Calculated properties

third transition state in the aqueous cleavage of the Si-O bond of Si-OH at a corner of the cage Si4O6, whose other corners bear H (a cluster model of SiO2) by HF2⁻, 3 further explicit waters, etchant at 1 mol/L, associative path; at this point: Si-O breaks by B3LYP-D4/C-PCM -> d(Si–O) for the bond to the leaving group 2.940 Å, imag. freq. (abs. value) 72 1/cm
the first intermediate in the aqueous cleavage of the Si-O bond of SiF3-OSn(OH)3 (a cluster model of a silicate of Sn) by water (helped by H3PO4), 3 further explicit waters, etchant at 1 mol/L, associative path; at this point: adduct by B3LYP-D4/C-PCM -> d(Si–O) for the bond to the leaving group 1.604 Å